We ran AM05 on Pb<sub>4</sub>SeTe<sub>2</sub>S (Cmmm) and found that its ΔH<sub>f</sub> is -0.39 eV per atom.